DFT results

Within LDA, CdZn<sub>3</sub>S<sub>3</sub>Te (R3m, #160) is found to have an elastic Debye temperature of 269.1 K.

Within HSE06+D3(BJ), C<sub>6</sub>HBr<sub>2</sub>N<sub>3</sub>O<sub>6</sub> (C2, #5) (remark: without LO-TO splitting) is found to have a highest zone-center phonon frequency of 3238 cm-1.

Within HSE, TaMnAl<sub>2</sub> (P4/mmm, #123) (with the lattice vectors of VMnAl<sub>2</sub>) is found to have a calculated band gap of 0.0 eV.

BaZrP<sub>2</sub> (R-3m, #166) was studied in r²SCAN, where its formation energy equals -1.4 eV/atom.